Computed values

[optB88-vdW//rev-vdW-DF2] the reaction AlH2(CH3)* → AlH2* + CH3* on Al/Sc-terminated Al3Sc(111) (remark: the same calculation in rev-vdW-DF2 missed its lab check): activation barrier from the adsorbed reactant = 0.82 eV, energy of the transition state relative to the gas-phase reactant = -1.11 eV
[optB88-vdW//rev-vdW-DF2] Al(CH3)(ads) → Al(ads) + CH3(ads) on CoAl(110) with mixed Al/Co termination (remark: the same calculation in rev-vdW-DF2 missed its lab check): activation barrier from the adsorbed reactant = 1.37 eV
[rev-vdW-DF2] HCl* + * → Cl* + H* on Si-terminated tetragonal WSi2(112), with * a surface site (remark: this method missed its lab check): activation barrier from the adsorbed reactant = 0.20 eV, energy of the transition state relative to the gas-phase reactant = -0.06 eV
[rev-vdW-DF2] the reaction SiClI* → SiI* + Cl* on Si-terminated MnP-type RhSi(011) (axes b < a < c) (remark: this method missed its lab check): activation barrier from the adsorbed reactant = 0.36 eV
[r2SCAN+rVV10//rev-vdW-DF2] reaction RuO(Cp)* → RuO* + (Cp)* on Ru(10-15) (remark: the same calculation in rev-vdW-DF2 missed its lab check; the barrier may be too low, as DFT didn't follow the whole path): activation barrier from the adsorbed reactant = 0.34 eV
[rev-vdW-DF2] the reaction MoO2Br2* → MoO2Br* + Br* on Mo(110) precovered with 5.3 H per nm², 1.12 nm² cell (remark: this method missed its lab check on clean surfaces' barriers; it may split as it lands): activation barrier from the adsorbed reactant = 0.44 eV
[rev-vdW-DF2] the reaction SiCH3* → CH3* + Si* on Co/Si-terminated CoSi(100) precovered with 7.7 O per nm², 1.17 nm² cell (remark: this method missed its lab check on clean surfaces' barriers; the surface itself rearranges; the layer rearranges into a lower form than its reference; the layer has a lower arrangement that the search missed; counts from the reactant's rearranged layer): activation barrier from the adsorbed reactant = 1.43 eV, reverse activation barrier from the separately adsorbed products = 1.21 eV
[r2SCAN+rVV10//rev-vdW-DF2] elementary step CH3OH* → CH3O* + H* at the Ni/Si-terminated (111) surface of NiSi (remark: the same calculation in rev-vdW-DF2 missed its lab check): activation barrier from the adsorbed reactant = 0.31 eV, energy of the transition state relative to the gas-phase reactant = -0.73 eV
[r2SCAN+rVV10//rev-vdW-DF2] the reaction Ni(CH2CHCH)* → Ni* + CH2CHCH* on Ni(111) (remark: the same calculation in rev-vdW-DF2 missed its lab check): activation barrier from the adsorbed reactant = 0.27 eV
[rev-vdW-DF2] the reaction SiCl(CH3)3* → SiCl(CH3)2* + CH3* on Co(0001) (remark: this method missed its lab check; the path may rise further; only an estimate, as no saddle converged; further bonds break past the saddle): activation barrier from the adsorbed reactant = 0.96 eV, energy of the transition state relative to the gas-phase reactant = 0.41 eV
[optB88-vdW//rev-vdW-DF2] elementary step Mo(NH3)Br2* → Mo(NH2)Br2* + H* on β-Mo2N(001) (Mo/N termination) (remark: the same calculation in rev-vdW-DF2 missed its lab check; the barrier may be too low, as DFT didn't follow the whole path): activation barrier from the adsorbed reactant = 1.14 eV
[RPBE//rev-vdW-DF2] elementary step OOH* + * → O2* + H* on Cu(111): activation barrier from the adsorbed reactant = 1.28 eV
[optB88-vdW//rev-vdW-DF2] SiF3I* → SiF3* + I* on the Si/Ti-terminated C54-TiSi2(131) surface (lattice parameters a < b < c) (remark: the same calculation in rev-vdW-DF2 missed its lab check): activation barrier from the adsorbed reactant = 0.12 eV, energy of the transition state relative to the gas-phase reactant = -0.84 eV
[RPBE//rev-vdW-DF2] COOH* -> CO2* + H* on PtSi(011) with Si termination, in the b < a < c setting: activation barrier from the adsorbed reactant = 1.04 eV
[optB88-vdW//rev-vdW-DF2] dissociation of adsorbed SiH3Cl into SiH2Cl* and H* on Si-terminated NiSi2(111) (remark: the same calculation in rev-vdW-DF2 missed its lab check): activation barrier from the adsorbed reactant = 0.57 eV, energy of the transition state relative to the gas-phase reactant = 0.21 eV
[RPBE//rev-vdW-DF2] elementary step SiH3Cl* + * → SiH3* + Cl* on W(110) (remark: it probably has a faster way to split; only an estimate, as no saddle converged): activation barrier from the adsorbed reactant = 0.43 eV, energy of the transition state relative to the gas-phase reactant = -1.64 eV
[r2SCAN+rVV10//rev-vdW-DF2] surface step SiHCl3(ads) → SiCl3(ads) + H(ads) on CsCl-structured RuSi(110) with mixed Ru/Si termination (remark: the same calculation in rev-vdW-DF2 missed its lab check; the path may rise further; it probably has a faster way to split; only an estimate, as no saddle converged): activation barrier from the adsorbed reactant = 0.07 eV, energy of the transition state relative to the gas-phase reactant = -0.46 eV
[r2SCAN+rVV10//rev-vdW-DF2] CH_ad → Cad + H_ad on the (111) surface of Rh (remark: the same calculation in rev-vdW-DF2 missed its lab check; the slab's lower magnetic state isn't used): activation barrier from the adsorbed reactant = 0.98 eV
[r2SCAN+rVV10//rev-vdW-DF2] elementary step AlH(CH3)Cl* → AlH(CH3)* + Cl* on the Al-terminated (110) surface of γ-TiAl (remark: the same calculation in rev-vdW-DF2 missed its lab check; the slab's lower magnetic state isn't used): activation barrier from the adsorbed reactant = 0.28 eV, energy of the transition state relative to the gas-phase reactant = -1.72 eV
[RPBE//rev-vdW-DF2] elementary step TaF4* → TaF3* + F* on the N-terminated (10-11) surface of ε-phase TaN: activation barrier from the adsorbed reactant = 0.44 eV
[RPBE//rev-vdW-DF2] dissociation of adsorbed SiCl2I into SiCl2* and I* on Si-terminated CoSi2(111): activation barrier from the adsorbed reactant = 0.06 eV
[optB88-vdW//rev-vdW-DF2] splitting of SiFN(CH3)2* into N(CH3)2* and SiF* on the NbSi2(10-12) surface with silicon as the outermost layer (remark: the same calculation in rev-vdW-DF2 missed its lab check; the barrier may be too low, as DFT didn't follow the whole path): activation barrier from the adsorbed reactant = 0.34 eV
[r2SCAN+rVV10//rev-vdW-DF2] dissociation of adsorbed CH3NH into CH3N* and H* on Al-terminated RuAl(100) (remark: the same calculation in rev-vdW-DF2 missed its lab check): activation barrier from the adsorbed reactant = 1.48 eV
[rev-vdW-DF2] the reaction cyclo[C(CH3)CH2CH2CH2CH2]* → cyclo[C(CH3)CH2CH2CH2CH]* + H* on Ir(211) (remark: this method missed its lab check): activation barrier from the adsorbed reactant = 0.04 eV